[r²SCAN] CuFePdPt in I-4m2, #119, neutral Cu_Fe center, 32-atom cell, from the pure elements: formation energy = 0.43 eV
[r²SCAN] CuInPd₂Sc₄(10-10) surface in R-3m, #166, 6.8 Å film: mean distance to the nearest neighbour = 2.713 Å, distance between the film's outermost nuclei = 5.563 Å, shortest distance between two atoms = 2.504 Å
[r2SCAN+rVV10] Ge₃Se₂Sn₃Te₄ in P1, #1, neutral V_Te center (site 3 of 4), 24-atom cell, from the pure elements: formation energy = 2.31 eV
[PBEsol] F₆PdSb in Fm-3m, #225: volume = 18.0 Å³ per atom
[r²SCAN] MoNbTaW in Cmm2, #35, neutral Ta_W center, 36-atom cell: mean outward shift of the defect site's first shell of neighbours = 0.028 Å, largest shift of a host atom = 0.033 Å
[r2SCAN+D3(BJ)-ATM] Mo₂Se₈TiW in Cm, #8, S_Se center (site 4 of 8), 1 in 16: density of states within about 0.4 eV of the Fermi level = 0.328 states/eV per atom
[SevenNet-l3i5 (machine-learned potential)] Cd₄SSeTe₂ in I-4, #82: bulk modulus = 40 GPa
[PBEsol] Cd2Zn3S5 in C2, Al substituting for Zn (site 2 of 2), 1 in 9: substitution energy = 0.59 eV
[PBE0] KNaPdSe₂ in Cmc2₁, #36, Fe_Pd center, 1 in 6: calculated widest gap near the Fermi level = 2.170 eV, calculated gap between filled and empty levels = 2.170 eV, net spin moment of the cell = 4 μB, largest spin moment on one atom = 3.579 μB
[PBEsol] BaSSe in Cc, #9 (remark: doubtful): static dielectric constant = 11.9
[PBEsol+DMFT] Ru2CoNi in P-6m2: largest lasting moment of a d shell in the paramagnet = 0.430 μB, largest instantaneous moment of a d shell = 1.581 μB, mass enhancement of the quasiparticles = 1.534
[r²SCAN] CCoLa in P2₁/c, #14: shortest distance between two atoms = 1.881 Å